Calculated properties

r²SCAN+U run on Ag7CrF12 (space group R-3) finished: nearest neighbours (Cr–F) = 1.91 Å, nearest neighbours (Ag–F) = 2.14 Å
DFT (r2SCAN) run on Rh5PtZn6 (space group Cmmm) finished: interband ε2 (0.5 eV) = 32, interband ε2 (0.75 eV) = 18, interband ε2 (1 eV) = 15, interband ε2 (1.25 eV) = 12, interband ε2 (1.5 eV) = 11, interband ε2 (2 eV) = 14
DFT (r2SCAN) run on Ti4CoRh3 (space group P4/mmm) finished: calculated band gap = 0.00 eV
r²SCAN+rVV10 run on Sr6N3HI2 (space group P-3m1) finished: electrons per atom (filled shells, N 2p) = 4.8, band centre from the valence band top (filled shells, N 2p) = -0.32 eV, electrons per atom (filled shells, H 1s) = 1.6, band centre from the valence band top (filled shells, H 1s) = -3.00 eV, electrons per atom (filled shells, I 5p) = 5.7, band centre from the valence band top (filled shells, I 5p) = -3.28 eV
r²SCAN+rVV10 run on Cs2PdAt6 (space group Fm-3m) finished: mean Bader charge (Cs) = 0.79 e, mean Bader charge (Pd) = 0.11 e, mean Bader charge (At) = -0.28 e
r²SCAN+rVV10 run on Rb2TlAg2Br7 (space group I4/mmm) finished: electrons per atom (filled shells, Rb 4p) = 6.0, band centre from the Fermi level (filled shells, Rb 4p) = -9.94 eV, electrons per atom (filled shells, Tl 6s) = 2.0, band centre from the Fermi level (filled shells, Tl 6s) = -3.97 eV, electrons per atom (filled shells, Tl 6p) = 0.7, electrons per atom (filled shells, Ag 4d) = 9.6
DFT (r2SCAN) run on LiRhIn2 (space group Fm-3m) finished: wavelength (dip in reflectance) = 520 nm, reflectance (dip in reflectance) = 40 %
hybrid DFT (HSE06) run on cubic TlI finished: calculated least direct gap = 2.57 eV, calculated band gap with spin-orbit coupling = 1.27 eV, calculated least direct gap with spin-orbit coupling = 2.20 eV [lab value: TlI (Cmcm): band gap = 2.8 eV]
r²SCAN+U run on VF3 (space group I4_1/a) finished: Curie temperature = 60 K, mean field temperature = 91 K, Curie Weiss temperature = 91 K, magnon bandwidth = 32 meV, spin wave stiffness = 53 meV Å², exchange stiffness = 0.61 pJ/m
DFT (r2SCAN) run on RhPdCuIn (space group F-43m) finished: bulk modulus = 172 GPa
DFT (r2SCAN) run on Y5Mg4Ru (space group P4/mmm) finished: mean interband ε2 from 800 to 2500 nm = 28
DFT (r2SCAN) run on Y3Ni7Ga2 (space group R-3m) finished: bulk modulus = 134 GPa
DFT (r2SCAN) run on Na2BiSbS4 (space group P2/m) finished: electrons per atom (filled shells, S 3p) = 4.9, band centre from the valence band top (filled shells, S 3p) = -2.35 eV
DFT (r2SCAN) run on Sc2CuSe (space group Cmcm) finished: electrons per atom (filled shells, Sc 3d) = 1.9, band centre from the Fermi level (filled shells, Sc 3d) = -2.21 eV, electrons per atom (filled shells, Cu 3d) = 9.7, band centre from the Fermi level (filled shells, Cu 3d) = -3.33 eV, electrons per atom (filled shells, Se 4p) = 4.8, band centre from the Fermi level (filled shells, Se 4p) = -4.85 eV
DFT (r2SCAN) run on IrPt4Cu3 (space group I4/mmm) finished: volume = 13.8 Å³ per atom
hybrid DFT (HSE06) run on K2SeO4 (space group Pnma) finished: calculated least direct gap = 5.99 eV, calculated band gap with spin-orbit coupling = 5.99 eV
DFT (r2SCAN) run on MnNi2Pt (space group P4/mmm) finished: interband ε2 (3 eV) = 18, interband ε2 (5 eV) = 5.2
r²SCAN shifted to the HSE06 gap run on Y3O4Br (space group Cmcm) finished: onset of direct absorption at 1 per μm = 6.09 eV, calculated onset above band gap = 0.31 eV, onset of direct absorption at 10 per μm = 6.57 eV, direct absorption at 589 nm = 0.00 per μm, efficiency of an ideal solar cell 0.5 μm thick by direct absorption = 0.0 %
DFT (r2SCAN) run on Cs2Au2Si (space group C2/c) finished: volume = 34.8 Å³ per atom
DFT (r2SCAN) run on Rb2Mg(H2P2O7)2·2H2O (space group P-1) finished: elastic constant (C24) = 2.9 GPa, elastic constant (C25) = 3.9 GPa, elastic constant (C26) = -3.2 GPa, elastic constant (C34) = 5.1 GPa, elastic constant (C35) = 5.2 GPa, elastic constant (C36) = 2.0 GPa
DFT (r2SCAN) run on Zr5Bi2 (space group C2/c) finished: mean Bader charge (Zr) = 0.53 e, mean Bader charge (Bi) = -1.32 e
r²SCAN+rVV10 run on Cs4RuO4 (space group C2/m) finished: elastic constant (C11) = 49.1 GPa, elastic constant (C12) = 27.0 GPa, elastic constant (C13) = 20.9 GPa, elastic constant (C22) = 73.7 GPa, elastic constant (C23) = 15.9 GPa, elastic constant (C33) = 56.4 GPa
DFT (r2SCAN) run on ScAuZn3 (space group Imm2) finished: unscreened plasma energy of free electrons = 5.31 eV, least unscreened plasma energy over polarisations = 4.87 eV, lowest plasmon = 12.54 eV, plasmonic quality −ε1/ε2 at 633 nm = 0.17, sunlight absorbed by an opaque piece = 39 %, daylight through a 10 nm film = 23 %
DFT (r2SCAN) run on Mg2HfSnN4 (space group P2/m), 119Sn Mössbauer parameters finished: isomer shift against CaSnO3 or SnO2 (Sn) = 0.54 mm/s, quadrupole splitting (Sn) = -0.29 mm/s, field gradient Vzz (Sn) = 3.33 ×10²¹ V/m², field gradient's asymmetry (Sn) = 0.46